Crystal & Space group & Method & Volume [Å3/atom] \\
\hline
UBi$_3$Tl$_3$Te$_8$ & R-3m, #166 & r2SCAN+rVV10 & 36.6 \\
Zr4InC2 & R-3m & DFT (r2SCAN) & 17.9 \\
HgLiOCl & Pmma, #51 & r2SCAN+rVV10 & 17.9 \\
TaGeSb & P4/nmm, #129 & DFT (r2SCAN) & 19.1 \\
Sr$_6$N$_3$H$_2$I & P-3m1, #164 & DFT (r2SCAN) & 22.2 \\
AlMg$_{30}$CuO$_{32}$ & P4/mmm, #123 & DFT (r2SCAN) & 9.3 \\
Fe6Ga2Al & C2/m & DFT (r2SCAN) & 12.5 \\
CuPd$_6$Y & P4/mmm, #123 & DFT (r2SCAN) & 15.7 \\
Ni$_{15}$TaSb$_4$ & P4/mmm, #123 & DFT (r2SCAN) & 12.5 \\
Rh$_2$RuCo & Pmmm, #47 & DFT (r2SCAN) & 13.1 \\
NpCaCsBr$_6$ & P-31c, #163 & r2SCAN+U & 43.9 \\
PtPd$_5$Ti$_6$ & Cmmm, #65 & DFT (r2SCAN) & 15.4 \\
Al$_2$FeMn & Cmmm, #65 & DFT (r2SCAN) & 13.4 \\
ordered ScSe$_{0.5}$S$_{0.5}$ & P6$_3$/mmc, #194 & DFT (r2SCAN) & 18.9 \\
Bi4CuTe7 & P-3m1 & r2SCAN+rVV10 & 32.1 \\
Sr$_2$Cs$_3$F$_7$ & I4/mmm, #139 & DFT (r2SCAN) & 22.9 \\